Simulation summary

r²SCAN gives TaNbRu2Cu4 (space group Pmm2) (+1% uniaxial strain along [001]) a distance from tantalum to the furthest atom in its first coordination sphere of 2.741 Å and a mean lateral strain ε_lat of -0.369 %.

GGA-PBEsol gives CsCdBiBr6 (space group P312) a lowest zone-centre optic mode frequency (negative when imaginary) of 21.95 cm^-1, an ε∞ (isotropic average) of 3.493, a zero-frequency electronic refractive index (directional average) of 1.869 and an optical birefringence (extraordinary minus ordinary) of -0.213.

GGA-PBEsol gives Fe5CoAl2 (space group Pbam) a ΔHf of -0.19 eV/atom.

MN12-SX gives Na₆CrFeSi₂C₂O₁₄ (space group Pm, No. 6) (remark: not the ground state) a calculated bandgap energy of 4.22 eV.